Formula	Symmetry	Functional	Density [g/cc]	Decomposition energy (negative if stable) [meV atom⁻¹]
Ba$_{7}$Cu$_{16}$CrO$_{16}$	I-42m	r2SCANh	6.02	99